MACE-MPA-0 (machine-learned potential) predicts that Ni4Pt4Fe [I4/mmm] (remark: without LO-TO splitting) has a highest optical phonon frequency at Γ of 242 cm⁻¹.
HISS predicts that ReFeCoGe [F-43m] (remark: without LO-TO splitting) has a highest optical phonon frequency at Γ of 235 cm⁻¹.